First-principles data

Task: estimate the r2SCAN result for orthorhombic Mg2NBr [Pna2_1].
Answer: theoretical density 3.08 g cm⁻³, energy relative to the most stable decomposition products 96 meV atom⁻¹ and energy of cohesion 3.51 eV/atom

When Bi4Se2S (R-3m) is measured, the density is 8.12 g/cm³ (laitakarite).
Q: What does r2SCAN+D4 give for laitakarite (Bi4Se2S)?
A: The theoretical density is 8.05 g cm⁻³, the energy relative to the most stable decomposition products is 12 meV atom⁻¹ and the density of states at the Fermi level is 0.08 per eV per atom.

As measured, MgIn2S4 (Fd-3m) has a density of 4.132 g/cm³ (spinel, X-ray density).
Task: estimate the r2SCAN+rVV10 result for cubic MgIn2S4 (magnesium thioindate) [Fd-3m].
Answer: theoretical density 4.08 g cm⁻³, energy relative to the most stable decomposition products -10 meV atom⁻¹ and energy of cohesion 3.82 eV/atom

Q: What does r2SCAN give for orthorhombic Er8Os5Cu3 [Pmm2]?
A: The theoretical density is 11.75 g cm⁻³, the energy relative to the most stable decomposition products is 104 meV atom⁻¹ and the density of states at the Fermi level is 0.70 per eV per atom.

Q: What does r2SCAN give for tetragonal Co4Ni16OsPt19 [I4]?
A: The theoretical density is 16.00 g cm⁻³, the energy relative to the most stable decomposition products is 23 meV atom⁻¹, the energy of cohesion is 5.34 eV/atom and the density of states at the Fermi level is 0.85 per eV per atom.

Task: estimate the r2SCAN result for monoclinic Sr2Th3Hf5N10 [C2/m].
Answer: theoretical density 11.21 g cm⁻³, energy of cohesion 6.76 eV/atom and density of states at the Fermi level 0.27 per eV per atom

Task: estimate the r2SCAN+D4 result for rhombohedral Bi3S4 [R-3m].
Answer: theoretical density 6.79 g cm⁻³, energy relative to the most stable decomposition products 115 meV atom⁻¹ and density of states at the Fermi level 0.32 per eV per atom

As measured, As2S3 (phase not stated) has a density of 3.4 g/cm³ (298 K) and a cohesive energy of 3.32 eV per atom (heats of formation).
Q: What does r2SCAN+rVV10 give for As2S3 [P63cm]?
A: The theoretical density is 3.19 g cm⁻³, the energy relative to the most stable decomposition products is 26 meV atom⁻¹ and the energy of cohesion is 3.22 eV/atom.

Q: What does r2SCAN give for Cu2Th3S7 [P21/c]?
A: The theoretical density is 6.02 g cm⁻³, the energy relative to the most stable decomposition products is 136 meV atom⁻¹ and the energy of cohesion is 5.54 eV/atom.

Task: estimate the r2SCAN result for orthorhombic CoTe3 [Pnnm].
Answer: theoretical density 7.47 g cm⁻³, energy relative to the most stable decomposition products 35 meV atom⁻¹, energy of cohesion 2.97 eV/atom and density of states at the Fermi level 0.17 per eV per atom

Q: What does r2SCAN give for monoclinic MgNb2O4 [Pm]?
A: The theoretical density is 5.81 g cm⁻³ and the energy of cohesion is 6.44 eV/atom.

Task: estimate the r2SCAN result for Rb3SrIO6 [C2/m].
Answer: theoretical density 4.46 g cm⁻³ and energy of cohesion 3.60 eV/atom

Task: estimate the r2SCAN+rVV10 result for Nb(SeO3)F3 [R-3].
Answer: theoretical density 4.06 g cm⁻³, energy relative to the most stable decomposition products 45 meV atom⁻¹ and energy of cohesion 4.85 eV/atom

Experimentally, Zn3(AsO4)2 (phase not stated) has a density of 4.913 g/cm³ (288 K).
Task: estimate the r2SCAN result for rhombohedral Zn3(AsO4)2 (trizinc diarsenate) [R3].
Answer: theoretical density 4.33 g cm⁻³, energy relative to the most stable decomposition products 30 meV atom⁻¹ and energy of cohesion 4.03 eV/atom

Task: estimate the r2SCAN result for cubic EuPd3O4 [Pm-3n].
Answer: theoretical density 8.91 g cm⁻³, energy relative to the most stable decomposition products -16 meV atom⁻¹, energy of cohesion 4.63 eV/atom and density of states at the Fermi level 0.77 per eV per atom

Q: What does HSEsol give for hexagonal KBa16Ag15Sb15P [P-6m2]?
A: The theoretical density is 6.44 g cm⁻³ and the energy relative to the most stable decomposition products is 37 meV atom⁻¹.